DFT results

Calculations on the vapor-phase conversion of Si(CH₃)₄ and Si₂H₆ into SiH(CH₃)₃ and CH₃SiH₂SiH₃ by exchange of ligands with PW6B95-D3(BJ)//ωB97X-D3(BJ) (remark: not checked against measurements) yield a ΔH‡(298 K) relative to separated reactants on the singlet surface of 281.4 kJ/mol.